{"compound": "Hg2PdI6", "space_group": "P-1", "method": "optB86b-vdW", "mass per unit volume [g/cc]": 6.33}
{"compound": "KLiS2O7", "space_group": "C2", "method": "r2SCAN", "mass per unit volume [g/cc]": 2.56, "decomposition energy (negative if stable) [meV atom⁻¹]": 43, "energy of cohesion [eV per atom]": 4.29}